First-principles data

We ran HSE06 on r²SCAN geometries on c-BN:Si (F-43m) with Si_N on 6.25% of N sites, 5.3×10²¹ cm⁻³ (regular array of uncharged dopant atoms, r2SCAN-optimized cell of the undoped host, site point group -43m, spin-orbit effects omitted) (remark: not checked against measurements; another form is close in energy, and other methods may prefer it; its carriers are neither clearly free nor bound; the valence band edge is ill-defined) and found that its computed mean energy of the majority-spin Si p level in the gap above the valence band edge is 1.19 eV, its computed majority-spin Si p gap-level bottom above the VBM is 1.02 eV, its computed maximum energy of the majority-spin Si p-derived gap states above the VBM is 1.28 eV, its occupancy f of the majority-spin gap level with Si p character is 100 % and its share on Si of the majority-spin Si p level in the gap is 28 %.